DFT results

| compound | space group | theory | E_f [eV per atom] |
|---|---|---|---|
| monoclinic SnPb2CaTe4 | P2/m, No. 10 | HSE06 | -0.75 |
| Te2SeSO8 | Cm | r²SCAN+D4 | -1.02 |
| monoclinic ordered BeBr1.5I0.5 | Cm, No. 8 | rVV10 | -1.14 |
| tetragonal Ge2Si | I4/mcm, No. 140 | LDA | 0.35 |
| trigonal AlGa4InSb6 | P3m1, No. 156 | PBEsol | -0.10 |
| orthorhombic B3N2P | Imm2, No. 44 | MACE-MPA-0 (machine-learned potential) | -0.44 |
| orthorhombic VWSiGe | Pmm2, No. 25 | PET-OMAD-S (machine-learned potential) | -0.13 |
| tetragonal CoRuTa4 | I422, No. 97 | PBEsol | -0.18 |